HISS gives the (001) surface of NaSO4 in P-1 (5.8 Å film) a calculated Eg^dir of 7.945 eV.
HSE predicts that a (001) slab of PbS2 in Pnnm (10.9 Å thick layer) has a calculated Eg^dir of 0.954 eV.